According to r2SCAN+rVV10, a freestanding ZrO₂ membrane with (011) faces and 3 cation layers, derived from the antipolar orthorhombic Pbca polymorph (Miller indices referred to a 10.1 × 5.3 × 5.1 Å cell, clean surface) (remark: this method missed its lab check; the film left that phase as it relaxed, and what it became depends on the search) has an expansion (+) or contraction (−) of the 1–2 cation layer spacing relative to bulk (numbering starts at the outermost layer, both faces averaged) of -7.2 %.
According to r2SCAN+rVV10, an unsupported 3-cation-layer Hf₀.₅Zr₀.₅O₂ (1̄11) slab cleaved from the monoclinic P21/c phase (alternating planes of hafnium and zirconium, lateral lattice allowed to relax, areas as originally cut, pristine surfaces) (remark: this method missed its lab check) has an expansion (+) or contraction (−) of the 1–2 cation layer spacing relative to bulk (numbering starts at the outermost layer, both faces averaged) of 1.6 %.
According to r2SCAN+rVV10, a free-standing (110) film of 6 cation layers cut from tetragonal (P42/nmc) HfO2 (indexed on a 3.6 × 3.6 × 5.2 Å cell, with 2 HF taken up on each face per 26 Å² cell) (remark: not checked against measurements; it may have no barrier to the lower form; only metastable) has an expansion (+) or contraction (−) of the 1–2 cation layer spacing relative to bulk (numbering starts at the outermost layer, both faces averaged) of 0.3 %, an expansion (+) or contraction (−) of the 2–3 cation layer spacing relative to bulk (numbering starts at the outermost layer, both faces averaged) of -0.2 % and an expansion (+) or contraction (−) of the 3–4 cation layer spacing relative to bulk (numbering starts at the outermost layer, both faces averaged) of 0.2 %.